DFT results

a-SiO$_{2}$ with a low mass density, reaction Si-O + NH3 → Si-NH2 + H-O of one molecule with one Si-O bond, mean value for 3 representative bonds
functional: PBE0-D3(BJ) on r2SCAN+rVV10 geometries
remark: barely checked against measurements; the glass is a bond-switching model; probably about 0.2 eV too low, to judge by coupled cluster on molecules; at some sites the starting state may be no true minimum; at some sites it includes the molecule's move from another atom, where it may react more easily
activation barrier (from the molecule's lowest state beside the bond): 2.07 eV

(111)-oriented germanium in which every top surface atom carries one H atom, etch step (*Ge)SiH2Cl + H2O(g) → *GeH + SiH2Cl(OH)(g) (H2O breaking the last Si-Ge back bond), computational cell spanning 1.25 nm² in the surface plane
functional: HSE06-D3(BJ)//r2SCAN+rVV10
remark: r2SCAN+rVV10 missed its lab check on barriers
activation barrier (from the adsorbed state): 1.24 eV
transition-state energy (relative to the separated reactants): 1.06 eV
reverse barrier (from the adsorbed products): 1.67 eV
overall barrier (largest rise from any state to a later one, desorption included): 1.24 eV

otherwise H-saturated Si(110), reaction C2H4(g) → C2H4* (addition to dangling bonds; one C atom bonds to each site) at two top atoms that face each other across a trough (bare Si and bare Si), cell cross-section 1.25 nm² parallel to the surface
functional: HSE06-D3(BJ)//r2SCAN+rVV10
remark: r2SCAN+rVV10 missed its lab check on barriers; the saddle may be that of another motion
activation barrier (from the adsorbed state): 0.35 eV
transition-state energy (relative to the separated reactants): -0.38 eV
reverse barrier: 2.68 eV

unpassivated β-Si$_{3}$N$_{4}$(0001), reaction SiCl3* → SiCl2* + Cl* (further dissociation; following Si2Cl6 → SiCl3* + SiCl3*; the grafted Si is bonded to one N of the surface; SiCl3 = trichlorosilyl), cell cross-section 1.50 nm² parallel to the surface
functional: r2SCAN+rVV10
remark: not checked against measurements; the starting surface has a lower form
activation barrier: 0.61 eV